With HISS, we obtain for intermetallic RuBiPb (space group Fdd2) (remark: doubtful: the cell and its end members may not have kept one structure) an energy relative to the composition-weighted average of RuBi2 and RuPb2 in their Pnnm forms of 101.9 meV/atom.